With transition-state theory on r2SCAN+rVV10, we obtain for bis(ethylcyclopentadienyl)ruthenium adsorbed on a full inhibitor layer of butanal (bound by butanal → C4H7O* + ½ H2; 4.0 per nm²) on bare W(110) (1.48 nm² cell, gas at 10 Pa) (remark: not checked against measurements; with estimated vibrations) a log10 θeq of the intact molecule at 250 °C, neglecting reactions of -8.7. Calculations on the reaction H2* + Cl* → HCl* + H* on Si-terminated CoSi2(111) with RPBE//rev-vdW-DF2 (remark: not checked against measurements) yield a ΔE_rxn (species adsorbed separately) of 0.26 eV. Calculations on a Ga atom (bonded to 4 O; 2.77 Å from the defect) at an O vacancy (charge +2; the missing O was bonded to 1 In, 1 Ga and 1 Zn; nearest metals Zn at 1.7 Å, Ga at 2.0 Å, In at 2.3 Å, Ga at 2.6 Å and Ga at 2.8 Å) in amorphous mixed oxide of indium, gallium and zinc in the atomic proportions 1:3:2 with LAK on r2SCAN geometries (remark: such values missed their lab check; a learned potential made the glass) yield a quadrupole interaction constant C_Q of the ⁷¹Ga nucleus of -17.9 MHz. With one-shot HSE06 on r2SCAN+rVV10 orbitals and geometries, we obtain for a free-standing (101) film of 6 cation layers cut from polar orthorhombic (Pca21) ZrO2 (polar axis c, 1×2 cell, with 1 × (O²⁻ added on the positive face and O²⁻ taken off on the negative face) per 74 Å² cell) (remark: not checked against measurements; the k-mesh can miss a band edge) an electron affinity E_vac − EC (bulk EC, surface with positive bound polarization charge) of 2.00 eV and an Eea relative to the bulk conduction-band edge (negatively polarised face) of 1.71 eV. With r2SCAN+rVV10+SOC, we obtain for atomic molybdenum adsorbed on suspended monolayer 2H-MoS2 subjected to 2% equibiaxial tension (remark: the same atoms are lower as another defect; such values missed their lab check) a (1+/0) level relative to the valence band maximum of 0.81 eV, a (1+/0) level's depth below the conduction band minimum of 0.48 eV, an absolute (+1/0) transition level (vacuum level = 0) of -5.20 eV, a (0/1−) level relative to the valence band maximum of 1.31 eV, a (0/1−) level's depth below the conduction band minimum of -0.02 eV and an absolute (0/-1) transition level (vacuum level = 0) of -4.70 eV. Calculations on an O vacancy (charge +1; the missing O was bonded to 2 In, 1 Ga and 1 Zn; nearest metals Ga at 1.9 Å, Zn at 2.4 Å, In at 2.7 Å, In at 2.8 Å and Zn at 3.4 Å) in InGaZnO4 (amorphous, low density, 4.75 g/cm³) with DFT-HSE06 (remark: not checked against measurements; a learned potential made the glass) yield a relative energy referenced to the average of the two adjacent charge states (if positive, not stable at any Fermi level) of 0.39 eV. With ωB97X-D3(BJ), we obtain for the gas-phase oxidative addition Rh(C2H4)(acac) + Si2H6 → Rh(C2H4)(SiH3)2(acac) (acac: acetylacetonate) (remark: the bond is only partly broken in the product) an entropy of reaction at 298 K and 1 bar of -175.3 J/(mol K) and a ZPE correction to ΔH_rxn of 10.8 kJ mol⁻¹. Calculations on the gas-phase reaction GaCl2(iPr-amd) → GaCl2 + iPr-amd (iPr-amd: N,N'-diisopropylacetamidinato) with a collision-limit estimate on PBE0-D3(BJ) (remark: not checked against measurements) yield a log₁₀ of the upper-bound high-pressure-limit rate coefficient in s⁻¹ at 200 °C of -24.0, a log₁₀ of the upper-bound high-pressure-limit rate coefficient in s⁻¹ at 300 °C of -16.2 and a log₁₀ of the upper-bound high-pressure-limit rate coefficient in s⁻¹ at 400 °C of -10.7.